First-principles data

Ga$_{2}$AlP$_{3}$ (Imm2), (100) face, 7.7 Å film by DFT (LDA) => CBM depth below vacuum 4.51 eV
LaBiS3 (P3m1), (11-20) surface, 9.2 Å film by HSE06@PBE => CBM depth below vacuum 2.97 eV